First-principles data

According to RPBE//rev-vdW-DF2, the cyclic adsorbate cyclo[SiSiSi] on a Ru(0001) slab (remark: the same calculation in rev-vdW-DF2 missed its lab check; an adsorbate's atoms are at most weakly bonded to each other) has an E_form using SiH4 gas and H2 gas as references of -2.75 eV.